First-principles data

adsorbate-free Al(111), F atom (bonded to Al of the surface; one of 2 alike) of reacted hexafluorobutadiene (split into 2 × F (on Al) and C4F4 (on Al)), coverage = 0.91/nm2 / r²SCAN on r²SCAN+rVV10 geometries (remark: other products may be lower) / Q_Bader of F (ground state): -0.87 e / atoms-in-molecules (AIM) charge on F with the core vacancy present and its charge counted: -0.07 e / Bader electrons gained by the adsorbate upon core-hole creation (overestimates the charge transfer): 0.29 / spread of initial-state F 1s binding-energy shifts over like sites (maximum minus minimum): 0.26 eV
InGaZnO4 (R3m) with Ta on 4% of the Ga sites (4.9×10²⁰ cm⁻³), crystal with Ga and Zn in separate layers, periodic array of neutral dopants, at the undoped r2SCAN lattice, no spin-orbit coupling / DFT-r2SCAN (remark: not checked against measurements) / Fermi level position above the CBM (pristine host, same electron density, compensating jellium): 1.140 eV
HCOOH* dissociation into HCO* and OH* on Ru(0001) with 2.9 preadsorbed CH2CHCH2 per nm², 1.02 nm² surface supercell / harmonic transition-state theory on optB88-vdW//rev-vdW-DF2 (remark: the same calculation in rev-vdW-DF2 missed its lab check on clean surfaces' barriers; an adsorbed state may be short-lived) / log10 of the reverse rate constant in s⁻¹ at 300 °C, per site at unit coverages: 7.3
amorphous 1:3:2 indium-gallium-zinc oxide, Ga atom (neighbours O at 1.86, 1.87 and 1.89 Å; H at 1.60 Å; nearest metal Zn at 2.92 Å; 1.6 Å from the defect) at an O vacancy holding one H (charge -1; as H on metal; the missing O was bonded to 2 Ga and 2 Zn; nearest metals Ga at 1.8 Å, Zn at 2.2 Å, Ga at 2.4 Å, Zn at 3.3 Å and Ga at 3.6 Å) / r²SCAN ΔSCF (remark: not checked against measurements; a learned potential made the glass; metals trap two of the electrons, and in HSE06 such forms are almost never as stable as charge +1; without the cell's charged background, about 0.2 eV higher per unit of positive charge) / Ga 2p core-level shift (CLS) from the mean Ga binding energy in the pristine film: 0.16 eV